* MgMn2Rh3 (P4/mmm), neutral point defect V(Rh) (14-fold site), supercell size: 24 atoms, reference: pure elements: DFT-PBEsol formation energy 2.46 eV